low-density non-crystalline InGaZnO4 (mass density 5.24 g/cm³), O atom (of a hydroxyl; neighbours Ga at 1.94 Å (which has 4 O), Zn at 2.11 Å (4 O), In at 2.24 Å (6 O); H at 0.974 Å; 0.97 Å from the defect) at interstitial H (charge +1; as a hydroxyl; nearest metals Ga at 2.3 Å, Zn at 2.6 Å, In at 2.6 Å, Zn at 3.1 Å and Zn at 3.4 Å) | LAK on r2SCAN geometries (remark: such values missed their lab check; a learned potential made the glass; the sign means little, as η is near 1) | ¹⁷O quadrupolar coupling constant C_Q -5.83 MHz | quadrupolar asymmetry 0.81